r²SCAN predicts that carbon substituted for silicon at the coherent interface between C54-phase TiSi$_2$(001) and oxygen-terminated alpha-quartz SiO$_2$(0001) (one solute per 0.59 nm² of interface, 1:1 surface-cell match, rotation angle 0.1°, SiO$_2$ under -2.9% and -3.4% in-plane strain, a shortest, c longest) (remark: not checked against measurements; an idealized interface, with no sites tried inside the SiO2; the host has moments that may be an artifact; the conductor would break within itself first; the fracture surfaces are metastable; the bare oxygen-rich face may have a lower form) has a free-surface segregation energy from its most stable form, off the lattice sites beside an empty Si site, in bulk TiSi2 (negative if bound) (solute on the TiSi2 fracture surface) of -3.12 eV.